First-principles data

Formula	Space group	Case	Method	Remark	Theoretical band gap [eV]
W$_3$Rh$_5$	Amm2	-	WC	-	0.0
ordered Ba$_{0.5}$Ca$_{0.5}$AgP	P$\bar{3}$m1	-	optB86b-vdW	doubtful: the gap is so narrow that the bands may be crossed or inverted	0.1
TaNiCuAl	F$\bar{4}$3m	in the unit cell of TaIrCuAl	DFT (PBEsol)	-	0.0
LuNbO$_4$ (lutetium orthoniobate)	Cmcm	-	HSE06 hybrid DFT	-	5.8
Fe2CoGe	F-43m	-	HSE06 hybrid DFT	-	0.0
BaMg$_2$As$_2$	Fddd	in the unit cell of BaMg$_2$P$_2$	LC-ωPBE	-	5.5
ScZrRuCo	P4mm	+2.4% biaxial (100) strain at constant perpendicular cell length	WC	-	0.0
BSeCl	Amm2	-	r2SCAN+D3(BJ)	-	2.3
CaFe2Si2	I4/mmm	+2% uniaxial strain along [100]	PBEsol+DMFT	-	0.0
Tl$_3$PS$_3$	R3m	-	DFT (PBEsol)	-	0.5
HfAuIn	F$\bar{4}$3m	-	evGW0@r2SCAN	-	0.6
GaBAsSb	Pmm2	-	WC	-	0.0
Pb$_3$GeS$_3$Se	R3m	in the unit cell of Pb$_3$SnS$_3$Se	HISS	-	1.2
CuAgHgSiTe4	I-4	-	HSE12	-	1.0
SiBr$_4$ (silicon(IV) bromide)	I$\bar{4}$2m	pressurized to 1 GPa	DD-RSH-CAM	-	7.1
Ta3Rh5	Cmmm	-1.6% biaxial strain in the (001) plane	r2SCAN meta-GGA	-	0.0
Au$_3$In$_4$	R$\bar{3}$m	-	HISS	-	0.0
Cs$_2$KRhF$_6$	Fm$\bar{3}$m	-	mBJ	-	4.0
ordered Sc$_{0.75}$In$_{0.25}$N	Pm$\bar{3}$m	pressurized to 6 GPa	GW (G0W0@HSE06)	-	1.2
Mn$_3$Mo	Immm	-2.4% biaxial (001) strain at constant perpendicular cell length	PBEsol+SOC	-	0.0
VRuIrGa	F-43m	at 3 GPa	v2-sregTM	-	0.0
ordered YAl$_{0.75}$Ga$_{0.25}$O$_3$	P$\bar{1}$	-	OFR2	-	5.7
Pb3Sb2S4Te2	R-3m	-	HSE06 hybrid DFT	-	0.6
NaCl-type scandium monoselenide	-	+2% biaxial (001) strain at constant perpendicular cell length	DFT-LDA	-	0.0